Calculated properties

Compound; Symmetry; System; Theory; Remark; Result
gas-phase dissociation AsHPh → AsH + Ph; -; -; CCSD(T)//ωB97X-D3(BJ); not checked against measurements; dissociation energy at 0 K 3.04 eV
Ti2N; #136; H interstitial (H_i), under 1 bar of H2, if no compound forms; DFT (r2SCAN); "not checked against measurements; beyond the dilute limit, so only a formal value"; "base-10 logarithm of the solid solubility of hydrogen at 100 °C in atoms per matrix atom 2.5; base-10 logarithm of the solid solubility of hydrogen at 400 °C in atoms per matrix atom -0.2; base-10 logarithm of the solid solubility of hydrogen at 800 °C in atoms per matrix atom -1.5"
rutile TiO2 with 2 Nd for Ti and 1 O vacancy in 8 formula units; -; lowest arrangement found, stress-free, space group P1, the ideal rutile cell's axes a ≤ b; r²SCAN+rVV10; "not checked against measurements; the rutile cell is partly reconstructed; undoped rutile TiO2 comes out much too soft; includes local shifts around the defects"; "mean polar displacement Δ_Ti along a 0.030 Å; average polar shift of Ti in the b direction 0.020 Å; average Ti polar off-centering along c 0.055 Å; point-charge polarization with formal ionic charges 8.8 μC/cm2"
free pair of neutral calcium and lanthanum atoms; -; lowest electronic state found, head-on collision, by centre-of-mass energy; scalar-relativistic LDA; not checked against measurements; "distance of closest approach at 1 eV 2.151 Å; distance of closest approach at 3 eV 1.988 Å; distance of closest approach at 10 eV 1.730 Å; distance of closest approach at 30 eV 1.451 Å; distance of closest approach at 100 eV 1.133 Å; distance of closest approach at 300 eV 0.861 Å"